We ran HSEsol on Zr2W3Ni in C2 (at 8 GPa) and found that its calculated band gap Eg is 0.00 eV.
Experimentally, unstrained Zn2SiO4 (willemite, R-3) has a band gap of 5.4 eV. We ran DD-r²SCANH on Zn2SiO4-V in Imma (+3% biaxial strain in the (001) plane) and found that its calculated band gap Eg is 5.24 eV.
We ran r²SCAN on tungsten digermanide in I4/mmm, tetragonal (under biaxial strain of -1.2% in the (110) plane) and found that its calculated band gap Eg is 0.00 eV.
Experimentally, CsH (Fm-3m) has a band gap of 4.4 eV (at zero pressure). We ran HSE on caesium hydride in Pm3̄m, cubic (under biaxial strain of +1% in the (111) plane) and found that its calculated band gap Eg is 3.59 eV.
When alpha-magnesium pyrovanadate is calculated with HSE, the calculated band gap Eg is 4.91 eV.
We ran optB88-vdW on Y₄SiGeTe₂ in P2/m, monoclinic and found that its calculated band gap Eg is 0.00 eV.
We ran r²SCANh on SrCa₂TeN₄ in Pmn2₁, orthorhombic and found that its calculated band gap Eg is 2.86 eV.
We ran r²SCAN on rock-salt tantalum(IV) carbide in Fm3̄m, cubic (under biaxial strain of -3.6% in the (111) plane) and found that its calculated band gap Eg is 0.00 eV.